DFT results

Calculations on adsorbed SiH4 on the Si-terminated tetragonal-phase MoSi2(112) slab with a preadsorbed C6H6 coverage of 1.8 nm⁻² (slab cell with a surface area of 1.65 nm²) with rev-vdW-DF2 (remark: this method missed its lab check on clean surfaces; the clean surface's cell may differ in width) yield a change in adsorption energy from the clean surface (positive if weaker) of -0.08 eV. With DD-r²SCAN, we obtain for La on Al's site next to La on Al's site in alpha-Al2O3 in R-3c (in its lowest form at each charge) (remark: the supercell may bias an open shell's anisotropy; not checked against measurements) a lowest principal value of the elastic dipole (positive if it expands the crystal) (charge +1, Fermi level at the valence band top) of 47.1 eV, a middle principal value of the elastic dipole (positive if it expands the crystal) (charge +1, Fermi level at the valence band top) of 64.1 eV and a highest principal value of the elastic dipole (positive if it expands the crystal) (charge +1, Fermi level at the valence band top) of 73.4 eV. Calculations on substitutional S on the O site in normal spinel MgAl2O4 (Δμi = 0 for all elements, relative to the elemental phases) with r²SCAN with HSE06 band edges (remark: not checked against measurements) yield a formation energy with Fermi level in mid gap of 5.37 eV and a most stable charge with Fermi level in mid gap of 0.00 e. With r2SCAN, we obtain for an O atom (bonded to 2 In and 2 Zn; 3.22 Å from the defect) (the higher in shift of 2 such) at an O vacancy holding two H (charge 0; as two H on metals; the missing O was bonded to 2 In and 1 Zn; nearest metals Zn at 2.0 Å, In at 2.1 Å, Zn at 2.9 Å, In at 3.1 Å and Zn at 3.4 Å) in amorphous In-Ga-Zn oxide (In:Ga:Zn = 2:1:2) (remark: not checked against measurements; a learned potential made the glass; includes a lasting rearrangement of the glass; with the core hole its sign may differ) an initial-state O 1s binding-energy shift (relative to its element's mean in the defect-free film) of 0.01 eV and an initial-state O 1s binding-energy shift (relative to the same atom without the defect) of 0.50 eV. With HSE06, we obtain for an O vacancy with added 2 H near the interface of monoclinic HfO2(001) on amorphous SiO2 (0.2 Å into the monoclinic HfO2 from interface 1) (remark: one site in one model; the passivant doesn't stay bonded at the defect) a net spin moment (charge state +3) of 1 μB and a largest Hirshfeld spin of one atom, on Si (charge state +3) of 0.57 μB. With HISS, we obtain for a regular N atom near the interface of Si3N4 on Si(001) (0.1 Å into the Si from interface 1, total charge +1, reaction: H in a bond of the channel → H on the interface's N) (remark: one path at one site in one model; not checked against measurements) a forward barrier of 1.31 eV. With r²SCAN ΔSCF on r²SCAN+rVV10 geometries, we obtain for a C atom (bonded to H, 2 C and Mo; one of 12 alike) of intact adsorbed Mo(C6H6)2 on dehydrated amorphous SiO2 with strained, exposed Si sites and 1.4 free OH/nm² (surface coverage 0.69 nm⁻²) (remark: its lab check passed, but had no case like this; one small patch, and a learned potential made the glass; the surface is metastable, as it has a lower form) a core-level C 1s binding energy (from the vacuum level of the adsorbate-free surface, calibrated to one measured line) of 291.14 eV. With RPBE on r²SCAN geometries, we obtain for Bi on Ta's site in amorphous Ta4N5 (mean over sites) (remark: not checked against measurements; a learned potential made the glass; only 2 sites gave a value; sites were chosen for an easy hop of the host's atom) a barrier to hop into a neighbouring Ta vacancy of 1.19 eV.